First-principles data

Crystal	Space group	Case	Theory	Remark	Result
Ta6V7	R-3m	C_i defect	DFT-r2SCAN	-	interstitial carbon binding energy 0.55 eV; volume change on inserting one C atom 7.2 Å³; change in total magnetization of the cell upon insertion of one C atom 0.00 μ_B
In4As3P	P-43m	C_i defect	r2SCAN+rVV10	may include the filling of a band	interstitial carbon binding energy -4.28 eV
MnP-type IrSi	Pnma	interstitial C	DFT-PBEsol	-	interstitial carbon binding energy -2.25 eV; volume change on inserting one C atom 13.0 Å³; change in total magnetization of the cell upon insertion of one C atom 0.00 μ_B
HfZrN2	R-3m	C_i defect	DFT-r2SCAN	with one N atom pushed out of its site	interstitial carbon binding energy -3.88 eV; volume change on inserting one C atom 11.3 Å³
Ba2HoCu2CoO7	Pmmm	C_i defect	r2SCAN+U	4f moments left out	interstitial carbon binding energy 0.03 eV; volume change on inserting one C atom 35.9 Å³; change in total magnetization of the cell upon insertion of one C atom 0.00 μ_B
ScFeB4	Pbam	interstitial C	DFT-r2SCAN	with the framework broken	interstitial carbon binding energy -3.97 eV
BaSiO3	P2_12_12_1	C_i defect	DFT-r2SCAN	with the framework broken	interstitial carbon binding energy -4.67 eV
Pd9GaSn2	I4mm	interstitial C	DFT-r2SCAN	-	interstitial carbon binding energy -2.15 eV; volume change on inserting one C atom 11.5 Å³; change in total magnetization of the cell upon insertion of one C atom 0.00 μ_B
FeSi-type CoSi	-	C_i defect	DFT-PBEsol	-	interstitial carbon binding energy -4.26 eV; volume change on inserting one C atom 9.0 Å³; change in total magnetization of the cell upon insertion of one C atom 0.00 μ_B
Ti4Ge3Si	P2_1/m	C_i defect	DFT-r2SCAN	-	interstitial carbon binding energy -1.51 eV; volume change on inserting one C atom 6.7 Å³; change in total magnetization of the cell upon insertion of one C atom 0.00 μ_B
GaTi4N3	P63/mmc	interstitial C	DFT-PBEsol	-	interstitial carbon binding energy -2.34 eV; volume change on inserting one C atom 5.5 Å³; change in total magnetization of the cell upon insertion of one C atom 0.00 μ_B
Ti2Ge3Si	C222_1	C_i defect	DFT-r2SCAN	-	interstitial carbon binding energy -2.44 eV; volume change on inserting one C atom 10.8 Å³; change in total magnetization of the cell upon insertion of one C atom 0.00 μ_B
ZnZr8N4	I4/m	C_i defect	DFT-r2SCAN	-	interstitial carbon binding energy 1.11 eV; volume change on inserting one C atom 3.4 Å³; change in total magnetization of the cell upon insertion of one C atom 0.00 μ_B
ilmenite-type LiNbO3	-	C_i defect	DFT-r2SCAN	-	interstitial carbon binding energy -4.62 eV; volume change on inserting one C atom 9.2 Å³; change in total magnetization of the cell upon insertion of one C atom 0.00 μ_B
Hg2CdTe3	Cc	interstitial C	r2SCAN+rVV10	-	interstitial carbon binding energy -4.90 eV; volume change on inserting one C atom -4.3 Å³; change in total magnetization of the cell upon insertion of one C atom 0.00 μ_B
Sc5Zr3N8	R-3m	C_i defect	DFT-r2SCAN	-	interstitial carbon binding energy -4.49 eV; volume change on inserting one C atom 12.5 Å³; change in total magnetization of the cell upon insertion of one C atom 0.00 μ_B
BaLa8CoSi6O26	P3	C_i defect	r2SCAN+U	-	interstitial carbon binding energy -4.56 eV; volume change on inserting one C atom 20.4 Å³; change in total magnetization of the cell upon insertion of one C atom 0.00 μ_B
CdO	Fm-3m	C_i defect	DFT-r2SCAN	-	interstitial carbon binding energy -4.52 eV; volume change on inserting one C atom 27.8 Å³; change in total magnetization of the cell upon insertion of one C atom 0.00 μ_B
Mo2GaC MAX phase	P6_3/mmc	C_i defect	DFT-r2SCAN	-	interstitial carbon binding energy -1.26 eV; volume change on inserting one C atom 6.0 Å³; change in total magnetization of the cell upon insertion of one C atom 0.00 μ_B
TaPd8	I4/mmm	C_i defect	OFR2	in a cell of 18 atoms	interstitial carbon binding energy -1.12 eV; volume change on inserting one C atom 8.9 Å³
Pd8Cu2In	C2/m	interstitial C	DFT-r2SCAN	-	interstitial carbon binding energy -0.99 eV; volume change on inserting one C atom 9.0 Å³; change in total magnetization of the cell upon insertion of one C atom 0.00 μ_B
Y4C7	P2_1/c	C_i defect	DFT-r2SCAN	may include the filling of a band	interstitial carbon binding energy -0.67 eV
PtO	P4_2/mmc	C_i defect	DFT-r2SCAN	-	interstitial carbon binding energy -2.26 eV; volume change on inserting one C atom 14.1 Å³; change in total magnetization of the cell upon insertion of one C atom 0.00 μ_B
Pd5Cd2Tl	I4/mmm	interstitial C	DFT-r2SCAN	-	interstitial carbon binding energy -2.30 eV; volume change on inserting one C atom 10.8 Å³; change in total magnetization of the cell upon insertion of one C atom 0.00 μ_B